In-Zn-O in the amorphous phase (In:Zn at. ratio 1:2), Zn atom (bonded to 4 O; 2.41 Å from the defect) at two interstitial H from a split H2 (charge 0; as one H on metal and a hydroxyl; the metals nearest to either H are Zn at 1.6 Å, Zn at 2.4 Å, Zn at 2.4 Å, Zn at 2.5 Å and In at 2.6 Å); DFT (r2SCAN) (remark: such values missed their lab check; a learned potential made the glass); quadrupole coupling C_Q of ⁶⁷Zn: 19.6 MHz; field-gradient asymmetry η: 0.32
amorphous Ga-Zn oxide (Ga:Zn = 1:5), Zn atom (bonded to 4 O; to 5 O without the defect; 2.30 Å from the defect) at an O vacancy holding two H (charge +2; as one H on metal and a hydroxyl; the missing O was bonded to 1 Ga and 3 Zn; nearest metals Ga at 1.7 Å, Zn at 2.1 Å, Zn at 2.1 Å, Zn at 2.3 Å and Zn at 3.4 Å); LAK on r2SCAN geometries (remark: such values missed their lab check; a learned potential made the glass; the sign means little, as η is near 1); quadrupole coupling C_Q of ⁶⁷Zn: 22.1 MHz
Ga-Zn-O in the amorphous phase (Ga:Zn at. ratio 1:1), Zn atom (bonded to 5 O at 1.90 to 2.40 Å), quenched sample no. 5, free of defects; r2SCAN with semicore states (remark: such values missed their lab check; a learned potential made the glass); quadrupole coupling C_Q of ⁶⁷Zn: 27.9 MHz
Ga-Zn-O in the amorphous phase (Ga:Zn at. ratio 1:2), Zn atom (bonded to 4 O; 3.88 Å from the defect) at an O vacancy (charge 0; the missing O was bonded to 1 Ga and 3 Zn; nearest metals Zn at 1.7 Å, Zn at 1.8 Å, Zn at 1.9 Å, Ga at 3.0 Å and Zn at 3.2 Å); LAK on r2SCAN geometries (remark: such values missed their lab check; a learned potential made the glass; includes a lasting rearrangement of the glass); quadrupole coupling C_Q of ⁶⁷Zn: -18.3 MHz
amorphous In-Zn oxide (In:Zn = 1:5), Zn atom (bonded to 4 O at 1.93 to 2.04 Å), defect-free, quenched sample 5; LAK on r2SCAN geometries (remark: such values missed their lab check; a learned potential made the glass); quadrupole coupling C_Q of ⁶⁷Zn: 29.1 MHz
amorphous In-Zn oxide (In:Zn = 1:3), Zn atom (bonded to 5 O; to 4 O without the defect; 2.73 Å from the defect) at an O vacancy (charge +2; the missing O was bonded to 1 In and 3 Zn; nearest metals Zn at 2.3 Å, In at 2.3 Å, Zn at 2.6 Å, Zn at 2.7 Å and Zn at 2.7 Å); LAK on r2SCAN geometries (remark: such values missed their lab check; a learned potential made the glass); quadrupole coupling C_Q of ⁶⁷Zn: 26.0 MHz